Calculated properties

[r2SCAN meta-GGA] GaAl3P4 [P-43m], B on P's site, an ordered alloy: distance from the B atom to its nearest neighbour, Ga (charge +1) = 2.27 Å, displacement of the B atom from the lattice site (charge +1) = 0.05 Å, distance from the B atom to its nearest neighbour, Ga (charge 0) = 2.13 Å, displacement of the B atom from the lattice site (charge 0) = 0.07 Å, distance from the B atom to its nearest neighbour, Ga (charge -1) = 2.08 Å, displacement of the B atom from the lattice site (charge -1) = 0.08 Å